{"formula": "orthorhombic Y2O2Te", "sg": "Fddd, No. 70", "case": "at 300 K", "xc": "r2SCAN", "cubic forces at classical thermal displacements percent of harmonic": 15, "four phonon percent of heat carrying phonons scattering": 6, "tunnelling percent of conductivity": 5}
{"formula": "SrYAgTe2S", "sg": "Cmcm", "xc": "HSE06 with spin–orbit coupling", "undoped Seebeck coefficient (900 K) [μV/K]": -12}
{"formula": "tetragonal zinc bromide (ZnBr2)", "sg": "I4_1/acd, No. 142", "xc": "r²SCAN+rVV10", "remark": "without LO-TO splitting", "highest zone-center phonon frequency [cm-1]": 236}
{"formula": "BaSrHf2O6", "sg": "I-42m", "xc": "r2SCAN", "powder d [pm/V]": 0.47, "largest d with pump and harmonic polarised alike [pm/V]": 0.65, "Miller ratio [pm/V]": 0.014}